| Formula | Space group | Method | Bulk modulus K [GPa] |
|---|---|---|---|
| titanium vanadium oxide (TiVO4) | C2/m | r2SCAN+U | 177 |